Ba(O2)2 (P21/c)
functional: r²SCAN
remark: without LO-TO splitting
highest Γ-point phonon frequency: 1234 cm-1

tetragonal ordered Hg$_{0.5}$Zn$_{0.5}$Se (P-4m2)
functional: r2SCAN+rVV10
remark: without LO-TO splitting
highest Γ-point phonon frequency: 206 cm-1